Calculated properties

formula; system; method; remark; quadrupole coupling C_Q of ¹⁷O [MHz]
amorphous In-Ga-Zn oxide (In:Ga:Zn = 2:1:1); "O atom (bonded to 1 In, 1 Ga and 1 Zn; 3.70 Å from the defect) at an O vacancy (charge 0; the missing O was bonded to 1 In, 1 Ga and 1 Zn; nearest metals Ga at 1.4 Å, In at 1.8 Å, Zn at 2.0 Å, In at 3.6 Å and In at 3.8 Å)"; LAK on r²SCAN geometries; "such values missed their lab check; a learned potential made the glass"; 3.79